First-principles data

PBEsol gives AgCu3Al6 (P3m1) a bulk modulus K of 107 GPa. PBEsol gives HgZn6Se7 (R3m, No. 160) a bulk modulus K of 62 GPa. r2SCAN gives MnPt3Ni12 (P4/mmm, No. 123) a bulk modulus K of 212 GPa. PBEsol gives ZnBr3 (C2, No. 5) a bulk modulus K of 6 GPa.